DFT results

| crystal | symmetry | system | theory | remark | result | experiment |
|---|---|---|---|---|---|---|
| Co₆Hf₇ | R-3m, #166 | - | MACE-MPA-0 (machine-learned potential) | - | elastic constant C44 29.72 GPa; Poisson's ratio (Hill average) 0.343; longitudinal speed of sound in a polycrystal 4.178 km/s; transverse speed of sound in a polycrystal 2.041 km/s; elastic Debye temperature 271.3 K | - |
| KTlHg2Sb2 | P-3m1 | - | MACE-MPA-0+D3(BJ) (machine-learned potential) | - | shear modulus (Hill average) 10.72 GPa; Young's modulus (Hill average) 27.97 GPa; elastic constant C11 63.69 GPa; elastic constant C12 34.99 GPa; elastic constant C13 20.92 GPa; elastic constant C33 15.88 GPa | - |
| Co₂As | I4/mmm, #139 | - | r2SCAN-L | - | formation energy -0.1 eV/atom | Co2As (phase not stated): formation enthalpy = -0.195 eV/atom (298 K) |
| Sn₃S₂Se₄ | P3m1, #156 | - | PBE0 | - | calculated band gap 1.9 eV | - |
| A15 AuNb₃ | - | - | PBEsol | - | density of states within about 0.2 eV of the Fermi level 1.436 states/eV per atom; shear modulus (Hill average) 69.14 GPa; Young's modulus (Hill average) 186.1 GPa; elastic constant C11 369.7 GPa; elastic constant C12 116.5 GPa; elastic constant C44 44.99 GPa | - |
| NiMnBa₂As₂N | P1, #1 | parallel spins | r2SCAN | - | density of states within about 0.4 eV of the Fermi level 0.293 states/eV per atom; spin polarisation near the Fermi level 82.27 %; largest spin moment on one atom 2.749 μB | - |
| TiIn₂RbCl₆ | R3, #146 | ε_biax = +1.5% in the (0001) plane, all other strains zero | AM05 | - | density of states within about 0.2 eV of the Fermi level 0.706 states/eV per atom; spin polarisation near the Fermi level 100 %; largest spin moment on one atom 0.956 μB | - |
| C₄H₁₆Cl₆N₂Pt | Immm, #71 | at 4 GPa | rVV10 | doubtful | hole mass (harmonic mean over directions) 3.699 m_e | - |
| ZrSeTe | P63mc | - | r2SCAN+D3(BJ) | - | lattice constant a 3.892 Å; lattice constant c 13.20 Å; density 5.711 g/cm³; mean distance to the nearest neighbour 2.760 Å | - |
| ordered Hf₀.₅Zr₁.₅NiGeSi | Cm, #8 | ε_biax = -4.5% in the (010) plane, all other strains zero | BEEF-vdW | - | calculated band gap 0.0 eV | - |
| Hg₇O₃Cl₂ | Pbcm, #57 | (001) biaxial strain, ε = +1% | HSE06 | - | calculated smallest direct gap 1.905 eV; energy relative to the unstrained cell 1.016 meV/atom; mean in-plane stress, positive in tension 0.678 GPa | - |
| PdSi₄ | Ccce, #68 | - | LDA | doubtful | density of states within about 0.2 eV of the Fermi level 0.198 states/eV per atom | - |